{"compound": "monoclinic TlCuOsCl6", "space_group": "C2, #5", "method": "r2SCAN+rVV10", "mean Bader basin volume (Tl) [Å³]": 32.6, "mean Bader basin volume (Cu) [Å³]": 11.3, "mean Bader basin volume (Os) [Å³]": 14.2, "mean Bader basin volume (Cl) [Å³]": 28.0}
{"compound": "bixbyite gadolinium oxide", "method": "r2SCAN meta-GGA", "mean Bader basin volume (Gd) [Å³]": 15.3, "mean Bader basin volume (O) [Å³]": 16.0}
{"compound": "cubic YPt4Zn", "space_group": "F-43m, #216", "method": "r2SCAN meta-GGA", "mean Bader basin volume (Y) [Å³]": 14.1, "mean Bader basin volume (Pt) [Å³]": 19.2, "mean Bader basin volume (Zn) [Å³]": 14.8}
{"compound": "spinel magnesium scandium sulfide", "method": "r2SCAN meta-GGA", "mean Bader basin volume (Mg) [Å³]": 6.5, "mean Bader basin volume (Sc) [Å³]": 10.1, "mean Bader basin volume (S) [Å³]": 31.2}